scalar-relativistic Hartree-Fock run on an isolated pair of neutral Mg and Pb atoms, lowest electronic state found, spin-unrestricted (remark: unlike r2SCAN's) finished: net number of unpaired spins (0.25 Å apart) = 2, net number of unpaired spins (0.9 Å apart) = 2
ωB97M-V/C-PCM//B3LYP-D4 with no outer waters run on the aqueous equilibrium [Mn(H2O)6]²⁺ + C2O4²⁻ ⇌ [Mn(C2O4)(H2O)4] + 2 H2O, ligand, in any protonation state: oxalate (remark: the same calculation in ωB97M-V/SMD missed its lab check) finished: log10 of the binding constant at 25 °C = 18.9
HISS run on interstitial carbon near the interfaces of SiO₂ on the polar basal faces of 4H-SiC, 0.7 Å into the 4H-SiC from interface 2, the C face, (000-1), of 4H-SiC against SiO2, bonded to 1 C + 3 Si at charge +2, bonded to 1 C + 1 H + 2 Si at charge -2 (remark: one site in one model; shallow levels aren't counted; the defect moves or rebonds away from this site; its depth differs with its charge) finished: stable charge with the Fermi level at the VBM of 4H-SiC = 2 e, stable charge with the Fermi level at the CBM of 4H-SiC = -1 e
transition-state theory on r²SCAN-D4//PBE0-D3(BJ) run on gas-phase reaction SnCl3(NEtMe) → SnCl3(NHMe) + C2H4 (remark: not checked against measurements) finished: log10 of the high-pressure rate constant in s⁻¹ (200 °C) = -13.1, log10 of the high-pressure rate constant in s⁻¹ (300 °C) = -8.4, log10 of the high-pressure rate constant in s⁻¹ (400 °C) = -5.2
DD-RSH-CAM run on GeAsSe in Pnna, interstitial Si (remark: a lower state may be missing; the guest may have taken a host atom's site; this method missed its lab check) finished: transition level above valence band (+1/0) = 1.17 eV, transition level below conduction band (+1/0) = 1.31 eV
r²SCAN+rVV10 run on Ti-doped t-HfO₂ (P42/nmc, 6.25% Ti on cation sites), clamped to the polar phase's (001) plane at 0% biaxial strain, in its own lowest orientation, one quasi-random Hf30Ti2O64 cell (remark: this method missed its lab check; the tetragonal cell is distorted, and is tetragonal only on average) finished: mean static permittivity (at fixed strain) = 32.8, static permittivity normal to the film (at fixed strain, with its fourfold axis in the film's plane) = 41.6, lowest principal static permittivity (at fixed strain) = 18.4, middle principal static permittivity (at fixed strain) = 38.3, highest principal static permittivity (at fixed strain) = 41.9
HISS run on H at an interstitial site in a-Ga₂O₃, 180-atom sample no. 1 (remark: a learned potential made the glass; not checked against measurements) finished: transition level below conduction band (+1/-1, between each charge's most stable site, counting only the hydride at -1) = 0.12 eV, transition level below conduction band (+1/-1, between each charge's most stable site) = 0.19 eV
HSE06 on r²SCAN geometries run on a-InGaZnO (In:Ga:Zn = 1:1:2), In atom (neighbours O at 2.12, 2.16, 2.17, 2.21, 2.24 and 2.26 Å; nearest metal Zn at 2.94 Å; 4.4 Å from the defect) at an O vacancy (charge +1; the missing O was bonded to 2 In, 1 Ga and 1 Zn; nearest metals Ga at 1.9 Å, In at 2.1 Å, Zn at 2.5 Å, In at 2.7 Å and Ga at 3.0 Å) (remark: not checked against measurements; a learned potential made the glass; this method's Ga and In couplings were 30 to 70% too small in two measured radicals; the isotropic part lacks core polarization; this form is never the stable one in HSE06) finished: isotropic ¹¹⁵In hyperfine coupling = 64.1 MHz, principal ¹¹⁵In hyperfine value (smallest in size) = 63.3 MHz, principal ¹¹⁵In hyperfine value (middle in size) = 63.6 MHz, principal ¹¹⁵In hyperfine value (largest in size) = 65.4 MHz
HSE06 on r²SCAN geometries run on amorphous InGaZnO₄ (a-InGaZnO₄), In atom (neighbours O at 2.07, 2.09, 2.11, 2.12 and 2.30 Å; nearest metal Zn at 3.02 Å; 5.78 Å from the defect) at an O vacancy holding one H (charge 0; as H on metal; the missing O was bonded to 1 Ga and 2 Zn; nearest metals Zn at 1.9 Å, Ga at 1.9 Å, Zn at 2.2 Å, Ga at 2.8 Å and Zn at 2.9 Å) (remark: a learned potential made the glass; the structure isn't a minimum in HSE06; this form is never the stable one in HSE06) finished: net s spin on the atom (in its PAW sphere) = 0.001 electrons, net p spin on the atom (in its PAW sphere) = 0.002 electrons, net d spin on the atom (in its PAW sphere) = 0.002 electrons
transition-state theory on r²SCAN+rVV10 run on a-Si₃N₄ with 4.3 NH₂/nm² and 4.3 NH/nm², reaction [C5H7O2]* + Ru(dmpd)2 → dmpd* + [C5H7O2]Ru(dmpd) (Ru(dmpd)2 = bis(2,4-dimethylpentadienyl)ruthenium) at a full inhibitor layer of acetylacetone (enol) (bound by Hacac + NH2* → C5H7O2* + NH3; 3.4 per nm²), 1.16 nm² cell, gas at 10 Pa (remark: not checked against measurements; from a constrained structure, not a true saddle; its edge-sharing tetrahedra may be unusually reactive; one patch of a glass that a learned potential made; the final products' energy is unknown; the slab has a lower form; with estimated vibrations) finished: log10 of the net rate per site in s⁻¹, ignoring competing reactions (150 °C) = -87.6, log10 of the net rate per site in s⁻¹, ignoring competing reactions (250 °C) = -71.3, log10 of the net rate per site in s⁻¹, ignoring competing reactions (350 °C) = -60.2
r2SCAN meta-GGA run on 4H-SiC, Nᵢ-Hᵢ, in its lowest form at each charge (remark: not checked against measurements) finished: relaxation volume (charge 0) = 12.8 Å³, slope of the formation energy with tensile biaxial strain in the (001) plane (charge 0) = -379 meV/%, slope of the formation energy with tensile strain under uniaxial stress along [100] (charge 0, minimum over orientations) = -211 meV/%, slope of the formation energy with tensile strain under uniaxial stress along [100] (charge 0, maximum over orientations) = -33 meV/%
RPBE run on the Cu adatom on fcc Cu(111), ideal cut (remark: the same calculation in r2SCAN missed its lab check) finished: migration barrier = 0.05 eV, activation energy of diffusion, formation plus migration = 0.75 eV
HISS run on monoclinic ZrO₂ in P2₁/c, monoclinic, point defect Te_{O}, on the O site with 3 Zr neighbours at a mean 2.09 Å, net spin 1 μB at charge +1 and 0 μB at charge 0 (remark: it has rearranged away from the named sites; one charge is never the lowest (negative U); such values missed their lab check) finished: relaxation energy (charge +1, from the geometry of charge 0) = 1.03 eV, Huang Rhys factor (charge +1, from the geometry of charge 0) = 36, effective phonon energy (charge +1, along the +1/0 configuration coordinate) = 23 meV, relaxation energy (charge 0, from the geometry of charge +1) = 1.20 eV, Huang Rhys factor (charge 0, from the geometry of charge +1) = 41, effective phonon energy (charge 0, along the +1/0 configuration coordinate) = 25 meV
r²SCAN+rVV10 run on wurtzite GaN with Be on 12.5% of the cation sites and Sn on 12.5% of the cation sites, stress-free, one quasi-random Ga36Be6Sn6N48 cell finished: density = 6.055 g/cm³, effective polar phonon frequency (perpendicular to c) = 533 cm-1, effective polar phonon frequency (along c) = 512 cm-1
PBEsol (partly with r²SCAN force constants) + T-matrix and Boltzmann transport run on wurtzite BeO in P6₃mc, hexagonal, vacancy on the O sublattice, neutral, averaged over directions (remark: the same calculation in r2SCAN missed its lab check; a lower structure may have been missed; this charge state may not be the stable one) finished: threshold defect concentration (lowering the lattice thermal conductivity at 300 K by 10%) = 1.7e+19 cm⁻³, threshold defect concentration (lowering the lattice thermal conductivity at 300 K by 50%) = 2.3e+20 cm⁻³
TASK on r²SCAN+rVV10 geometries run on 2H-MoSe2 (P63/mmc) with Nb on 4.17% of the Mo sites (6.7×10²⁰ cm⁻³), bulk layered crystal, periodic array of neutral dopants, at the undoped r2SCAN+rVV10 lattice, no spin-orbit coupling (remark: the same calculation in HSE06 missed its lab check) finished: calculated change in the band gap on doping (between the host-like band edges) = -0.043 eV